First-principles data

crystal; symmetry; theory; result; measured
C9H12N4S; P-1; r2SCAN+rVV10 shifted to the HSE06 gap; "n∞ 1.90; electronic part of the relative permittivity (εel) 3.60; n at 589 nm 2.00; birefringence Δn at long wavelengths 0.566; 589 nm birefringence 0.728; Abbe coefficient 9.9"; -
MgCr2F12; P-1; r2SCAN+U+rVV10 shifted to the HSE06 gap; "n∞ 1.77; electronic part of the relative permittivity (εel) 3.12; n at 589 nm 1.83; birefringence Δn at long wavelengths 0.056; 589 nm birefringence 0.067; direct absorption edge (α = 1 μm⁻¹) 2.75 eV"; -
CsNaHgS2; No. 67; r2SCAN+rVV10 shifted to the HSE06 gap; "n∞ 2.07; electronic part of the relative permittivity (εel) 4.28; n at 589 nm 2.16; birefringence Δn at long wavelengths 0.180; 589 nm birefringence 0.211; Abbe coefficient 15"; -
Li2PtF6; No. 136; r2SCAN shifted to the HSE06 gap; "n∞ 1.64; electronic part of the relative permittivity (εel) 2.68; n at 589 nm 1.66; birefringence Δn at long wavelengths 0.061; 589 nm birefringence 0.066; Abbe coefficient 46"; refractive index 1.61 (single crystal, middle principal value)